At the GGA-PBEsol level, body-centered cubic Sr (+1.6% biaxial strain in the (001) plane) shows a calculated density of 2.820 g cm⁻³, a mean distance to the closest neighbouring atom of 4.063 Å, a minimum distance from Sr to its nearest neighbors of 4.063 Å, a maximum distance from Sr to its first-shell neighbors of 4.063 Å and a strain perpendicular to the (001) plane of -2.295 %. As measured, unstrained Sr (γ, bcc, Im-3m) has a density of 2.52 g/cm³ (high-temperature phase, actual measurement temperature unclear).

According to DFT-LDA, cubic Ac2ZnGe (space group No. 225) (remark: without LO-TO splitting) has a maximum zone-center phonon frequency (no LO-TO splitting) of 127 cm^-1.